SG4 run on RhAl5 in I4/mcm finished: density of states within about 0.4 eV of the Fermi level = 0.337 states/eV per atom
AM05 run on Sr₂Ni₃AuZn₄ in Amm2, no. 38 finished: density of states within about 0.4 eV of the Fermi level = 0.521 states/eV per atom
r²SCAN run on Ag₃Sb in Pmmn, no. 59 finished: density of states within about 0.4 eV of the Fermi level = 0.202 states/eV per atom
HISS run on W₃Mo in R3̄m, no. 166 finished: density of states within about 0.4 eV of the Fermi level = 0.307 states/eV per atom
HSE06 run on Mn6Zn2CN in Fm-3m finished: density of states within about 0.4 eV of the Fermi level = 0.183 states/eV per atom, spin polarisation near the Fermi level = -10.54 %, largest spin moment on one atom = 3.715 μB, energy of mixing from Mn3ZnC and Mn3ZnN in the Pm-3m structure = -31.95 meV/atom
HSE06 run on Hf3TiSe5Te3 in P3m1 finished: density of states within about 0.4 eV of the Fermi level = 0.188 states/eV per atom
OFR2 run on VMo₂N₃ in R32, no. 155 finished: density of states within about 0.4 eV of the Fermi level = 0.528 states/eV per atom, energy of mixing from MoN and VN in the P-6m2 structure = -22.98 meV/atom
PBEsol run on SrMnRuAs₂ in F222, no. 22 (remark: not the ground state) finished: density of states within about 0.4 eV of the Fermi level = 0.636 states/eV per atom, shear modulus (Hill average) = 37.27 GPa, Young's modulus (Hill average) = 97.19 GPa, highest zone-centre vibration of the computed cell = 283.1 cm⁻¹, largest spin moment on one atom = 2.313 μB, Poisson's ratio (Hill average) = 0.304